At the r2SCAN level, TiMg3BaN4 in Cm, monoclinic shows a hole mass (normal to the bc plane) of 1.1 m_e, a hole mass (along b) of 2.0 m_e and a hole mass (along c) of 3.5 m_e.
According to r2SCAN, Mn4Mg3S8 in C2/m, monoclinic has a plasma frequency of 2.06 eV, a rms Fermi velocity of 4.22 ×10⁵ m/s, a resistivity times mean free path of 53.0 ×10⁻¹⁶ Ω m², a lowest plasma frequency of 1.94 eV, a highest plasma frequency of 2.13 eV and a resistivity times mean free path along best axis of 47.1 ×10⁻¹⁶ Ω m².
At the r2SCAN+rVV10 level, SnCuBaSb in Cmcm, orthorhombic shows an elastic constant (C44) of 26.5 GPa, an elastic constant (C55) of 29.0 GPa and an elastic constant (C66) of 37.9 GPa.
According to r2SCAN, KRbTeO3 in P-3, trigonal has an electrons per atom (filled shells, Te 5p) of 2.1, a band centre from the valence band top (filled shells, Te 5p) of -3.48 eV, an electrons per atom (filled shells, O 2p) of 5.1 and a band centre from the valence band top (filled shells, O 2p) of -1.55 eV.